GaAl3As3Sb (P3m1) by GGA-PBEsol → c44 28.00 GPa, isotropic Poisson ratio (VRH) 0.271, calculated Vickers hardness (empirical relation) 5.321 GPa, polycrystalline longitudinal elastic wave velocity v_l 5.136 km s⁻¹, polycrystalline transverse sound velocity 2.881 km s⁻¹, elastic Debye temperature θ_D 329.5 K
RbClF (I4/mmm) by SevenNet-l3i5 (machine-learned potential) → c44 3.09 GPa, isotropic Poisson ratio (VRH) 0.324, polycrystalline longitudinal elastic wave velocity v_l 3.006 km s⁻¹, polycrystalline transverse sound velocity 1.535 km s⁻¹, elastic Debye temperature θ_D 172.4 K
Sc3PtNi2 (P4/mmm) by MACE-MPA-0 (machine-learned potential) → c44 44.11 GPa, isotropic Poisson ratio (VRH) 0.331, polycrystalline longitudinal elastic wave velocity v_l 4.833 km s⁻¹, polycrystalline transverse sound velocity 2.431 km s⁻¹, elastic Debye temperature θ_D 318.0 K
Mg3PtAl3Ge2 (P-62m) by PET-OMAD-S (machine-learned potential) → c44 46.61 GPa, isotropic Poisson ratio (VRH) 0.278, polycrystalline longitudinal elastic wave velocity v_l 5.151 km s⁻¹, polycrystalline transverse sound velocity 2.858 km s⁻¹, elastic Debye temperature θ_D 365.5 K
Mn2CoO6 (P-31m) by rVV10 (remark: doubtful) → c44 9.23 GPa, isotropic Poisson ratio (VRH) 0.278
strontium nitride hydride (P-3m1) by HSE → c44 11.17 GPa, isotropic Poisson ratio (VRH) 0.259, polycrystalline longitudinal elastic wave velocity v_l 4.203 km s⁻¹, polycrystalline transverse sound velocity 2.397 km s⁻¹, elastic Debye temperature θ_D 293.6 K
Zr3Ir2AuAl3 (P-62m) by PET-MAD-S 1.6 (machine-learned potential) → c44 102.1 GPa, isotropic Poisson ratio (VRH) 0.308, polycrystalline longitudinal elastic wave velocity v_l 4.977 km s⁻¹, polycrystalline transverse sound velocity 2.622 km s⁻¹, elastic Debye temperature θ_D 335.1 K
Co3Cu4 (I4mm) by PET-OMat-S (machine-learned potential) → c44 97.01 GPa, isotropic Poisson ratio (VRH) 0.329, polycrystalline longitudinal elastic wave velocity v_l 5.224 km s⁻¹, polycrystalline transverse sound velocity 2.639 km s⁻¹, elastic Debye temperature θ_D 391.2 K
Ir3Co11 (P-6m2) by MACE-MPA-0 (machine-learned potential) → c44 86.92 GPa, isotropic Poisson ratio (VRH) 0.294
W3Mo3Cr2N8 (P3m1) by MACE-MPA-0 (machine-learned potential) → c44 186.4 GPa, isotropic Poisson ratio (VRH) 0.300
Ta4Nb5Rh (P4/mmm) by PET-MAD-S 1.6 (machine-learned potential) → c44 45.14 GPa, isotropic Poisson ratio (VRH) 0.375, polycrystalline longitudinal elastic wave velocity v_l 3.949 km s⁻¹, polycrystalline transverse sound velocity 1.764 km s⁻¹, elastic Debye temperature θ_D 227.5 K
SrPd2Ga3 (P6/mmm) by SevenNet-0 (machine-learned potential) → c44 23.07 GPa, isotropic Poisson ratio (VRH) 0.366
Rb2KNb3O9 (P3m1) by N12 → c44 26.67 GPa, isotropic Poisson ratio (VRH) 0.358, polycrystalline longitudinal elastic wave velocity v_l 5.153 km s⁻¹, polycrystalline transverse sound velocity 2.424 km s⁻¹, elastic Debye temperature θ_D 343.4 K
TiNi4Cu3 (I4/mmm) by PET-OMat-S (machine-learned potential) → c44 102.7 GPa, isotropic Poisson ratio (VRH) 0.328, polycrystalline longitudinal elastic wave velocity v_l 5.561 km s⁻¹, polycrystalline transverse sound velocity 2.816 km s⁻¹, elastic Debye temperature θ_D 414.7 K
HgGaTeI (P3m1) by LDA → c44 18.20 GPa, isotropic Poisson ratio (VRH) 0.298
Sc5Co4Ga (P4/mmm) by PET-OMat-S (machine-learned potential) → c44 54.73 GPa, isotropic Poisson ratio (VRH) 0.297, polycrystalline longitudinal elastic wave velocity v_l 5.557 km s⁻¹, polycrystalline transverse sound velocity 2.987 km s⁻¹, elastic Debye temperature θ_D 394.0 K
TiVInC (P63mc) by MACE-MPA-0 (machine-learned potential) → c44 68.49 GPa, isotropic Poisson ratio (VRH) 0.289, polycrystalline longitudinal elastic wave velocity v_l 6.254 km s⁻¹, polycrystalline transverse sound velocity 3.405 km s⁻¹, elastic Debye temperature θ_D 465.5 K
Co2AgAl (P-6m2) by EAM (force field) → c44 39.49 GPa, isotropic Poisson ratio (VRH) 0.338, polycrystalline longitudinal elastic wave velocity v_l 5.019 km s⁻¹, polycrystalline transverse sound velocity 2.481 km s⁻¹, elastic Debye temperature θ_D 343.6 K
TiV2Ir (F-43m) by GGA-PBEsol → c44 74.22 GPa, isotropic Poisson ratio (VRH) 0.331, polycrystalline longitudinal elastic wave velocity v_l 5.790 km s⁻¹, polycrystalline transverse sound velocity 2.913 km s⁻¹, elastic Debye temperature θ_D 407.2 K
Nb6CN2 (P-31m) by PET-OMat-S (machine-learned potential) → c44 115.3 GPa, isotropic Poisson ratio (VRH) 0.317, polycrystalline longitudinal elastic wave velocity v_l 6.762 km s⁻¹, polycrystalline transverse sound velocity 3.500 km s⁻¹, elastic Debye temperature θ_D 484.4 K
Mg2GePbP4 (I-4) by MACE-MPA-0 (machine-learned potential) → c44 25.02 GPa, isotropic Poisson ratio (VRH) 0.367, polycrystalline longitudinal elastic wave velocity v_l 4.848 km s⁻¹, polycrystalline transverse sound velocity 2.222 km s⁻¹, elastic Debye temperature θ_D 255.8 K
Mn2Fe4Co (R3m) by PET-OMat-S (machine-learned potential) → c44 71.51 GPa, isotropic Poisson ratio (VRH) 0.065, polycrystalline longitudinal elastic wave velocity v_l 4.382 km s⁻¹, polycrystalline transverse sound velocity 2.989 km s⁻¹, elastic Debye temperature θ_D 437.6 K
Fe3Co2Ni (P3m1) by MEAM (force field) (remark: not the ground state) → c44 58.41 GPa, isotropic Poisson ratio (VRH) 0.346, polycrystalline longitudinal elastic wave velocity v_l 5.870 km s⁻¹, polycrystalline transverse sound velocity 2.848 km s⁻¹, elastic Debye temperature θ_D 423.2 K
Ru2CoAl3 (P4/mmm) by SevenNet-l3i5 (machine-learned potential) → c44 73.71 GPa, isotropic Poisson ratio (VRH) 0.329, polycrystalline longitudinal elastic wave velocity v_l 6.532 km s⁻¹, polycrystalline transverse sound velocity 3.301 km s⁻¹, elastic Debye temperature θ_D 470.0 K
Fe3Al5 (P4/mmm) by PET-OMat-S (machine-learned potential) → c44 136.5 GPa, isotropic Poisson ratio (VRH) 0.217, polycrystalline longitudinal elastic wave velocity v_l 7.586 km s⁻¹, polycrystalline transverse sound velocity 4.562 km s⁻¹, elastic Debye temperature θ_D 646.9 K
K2MgSnS4 (I-42m) by MACE-MPA-0 (machine-learned potential) → c44 9.12 GPa, highest Γ-point phonon frequency of the simulation cell 341.8 1/cm, isotropic Poisson ratio (VRH) 0.268, polycrystalline longitudinal elastic wave velocity v_l 4.011 km s⁻¹, polycrystalline transverse sound velocity 2.257 km s⁻¹, elastic Debye temperature θ_D 251.6 K
Sc5Al3N8 (R-3m) by MACE-MPA-0 (machine-learned potential) → c44 133.8 GPa, isotropic Poisson ratio (VRH) 0.231
CdHg3Se2Te2 (R3m) by MACE-MPA-0 (machine-learned potential) → c44 11.91 GPa, isotropic Poisson ratio (VRH) 0.336, polycrystalline longitudinal elastic wave velocity v_l 2.846 km s⁻¹, polycrystalline transverse sound velocity 1.416 km s⁻¹, elastic Debye temperature θ_D 146.2 K
Sr2Pd3CuZn4 (P-4m2) by PET-MAD-S 1.6 (machine-learned potential) → c44 17.22 GPa, isotropic Poisson ratio (VRH) 0.393
PtAu15 (P-6m2) by SevenNet-0 (machine-learned potential) → c44 8.93 GPa, isotropic Poisson ratio (VRH) 0.460
BaTl2O2 (R-3m) by r2SCAN+D3(BJ) → c44 18.17 GPa, isotropic Poisson ratio (VRH) 0.322
CrTiSiN (R3m) by PET-OMat-S (machine-learned potential) → c44 15.49 GPa, isotropic Poisson ratio (VRH) 0.431, polycrystalline longitudinal elastic wave velocity v_l 6.176 km s⁻¹, polycrystalline transverse sound velocity 2.156 km s⁻¹, elastic Debye temperature θ_D 321.4 K